Simulation summary

| crystal | symmetry | system | functional | ²⁷Al nuclear quadrupole coupling constant (NQCC) [MHz] | atomic spin population (Voronoi partitioning) [electrons] |
|---|---|---|---|---|---|
| sapphire (Al2O3) | - | N incorporated on the O sublattice, charge +2, spin 1/2, about C1 symmetry, nucleus: Al with 5 O at 1.83 to 1.96 Å and 1 N at 2.11 Å, 2.11 Å from the atom with the most spin | PBEsol on HSE06 geometries | 4.22 | 0.005 |
| wurtzite AlN | P63mc | As on N's site, charge +1, spin 1/2, about C3v symmetry, nucleus: Al with 3 N at 1.85 to 1.88 Å and 1 As at 2.27 Å, 2.27 Å from the atom with the most spin, mean of 3 alike | DD-PBE0 on HSE06 geometries | 6.93 | 0.013 |